First-principles data

* a-SiO2 with a surface OH coverage of 4.1 per nm², reaction O-H* + Hf(MeCp)2Me(OMe) → O-Hf(MeCp)2(OMe)* + CH4 (Hf(MeCp)2Me(OMe) = methoxo(methyl)bis(methylcyclopentadienyl)hafnium) at a full inhibitor layer of acetic acid (bound by AcOH + OH* → C2H3O2* + H2O; 3.4 per nm²), 1.45 nm² supercell, gas pressure 10 Pa: transition-state theory on r2SCAN+rVV10 (remark: not checked against measurements; one patch of a glass that a learned potential made; the slab has a lower form; with estimated vibrations) Arrhenius activation energy for reaction from the adsorbed state (250 °C) 1.61 eV, lg(A/s⁻¹) for the forward reaction of the adsorbed reactant, T = 250 °C 11.5, log10[k(250 °C)/s⁻¹] for the adsorbed precursor state reacting -4.0, lg of the reactive collision probability at the surface at 250 °C -15.5